- triclinic Ca5 Ge3 O11 (P-1): DD-r²SCANH calculated maximum gap around the Fermi energy 6.885 eV, calculated HOMO-LUMO energy gap ΔEHL 6.885 eV
- orthorhombic B1 Ca2 F1 N2 (Pnma), Ni substituting for B, on 1 of 8 sublattice sites: GGA-PBEsol calculated HOMO-LUMO energy gap ΔEHL 0.000 eV
- IrRhNiAl3 (P3m1): HSE06 density of states within about 0.4 eV of the Fermi energy 0.382 states/eV per atom
- CaY2Ag6 (P6/mmm), (10-10) surface, 21.0 Å film: LDA density of states within about 0.2 eV of the Fermi energy 0.678 states/eV per atom